Simulation summary

crystal	space group	case	theory	remark	result
rutile tin dioxide	-	point defect Cr_Sn, charge +1, spin 1/2, about D2h symmetry, nucleus: Cr with 6 O at 1.89 to 1.90 Å, part of the defect and with the most spin	hybrid DFT (HSE06)	the ground state is unsure	Voronoi atomic spin population ρ 1.319 electrons; integrated s spin density inside the atomic PAW sphere 0.012 electrons; Np↑ − Np↓ in the atom's PAW sphere 0.019 electrons; d-orbital spin population in the atom's PAW sphere 1.306 electrons
orthorhombic HfO2 (hafnium oxide)	Pca21	N_O-F_O complex, charge +1, spin 1/2, on the O site with 3 Hf at a mean 2.10 Å and the O site with 3 Hf at a mean 2.10 Å, about C1 symmetry, nucleus: Hf with 1 N at 2.10 Å and 6 O at 2.13 to 2.22 Å, 2.1 Å from the atom with the most spin	PBEsol on HSE06 geometries	the electron may be partly the host's own	Voronoi atomic spin population ρ 0.000 electrons